Calculated properties

ZnIn2MnO6 (space group R3), Si substituting for In (site 1 of 2), 1 in 8 by r²SCAN => total spin magnetic moment of the cell 13 μB, maximum site-projected spin moment 2.966 μB
Pt3Al2 (space group P63/mmc), (0001) surface, 6.5 Å film by SOGGA (remark: doubtful: it includes the strain energy of another functional's geometry) => surface energy per unit area 1.37 J m-2
Ir2Pt (space group I4/mmm), Pd substituting for Pt, 1 in 9 by r²SCAN+rVV10 => electronic density of states near the Fermi level (within about 0.4 eV) 1.141 states/eV per atom
HfVGe (space group P4/nmm, tetragonal) by PET-MAD-S 1.6 (machine-learned potential) => ΔH_f -0.68 eV atom⁻¹
InAlPSb (space group Pmc2_1, orthorhombic) by r²SCAN => unit cell dimension a 4.194 Å, lattice constant b 7.368 Å, unit-cell parameter c 7.028 Å
Ti3W4(0001) surface (space group R-3m, rhombohedral), film thickness 12.7 Å by BEEF-vdW => electronic density of states near the Fermi level (within about 0.2 eV) 0.992 states/eV per atom
MoPt (space group P4/mmm), (101) surface, 9.0 Å film by LDA => electronic density of states near the Fermi level (within about 0.2 eV) 1.015 states/eV per atom
Cd5S2Se2Te (space group P1, triclinic), neutral Te-on-Se antisite (site 2 of 2), calculated in a cell of 30 atoms by r²SCAN => mean outward displacement of first-shell atoms from the defect site 0.134 Å, largest displacement of a host atom 0.142 Å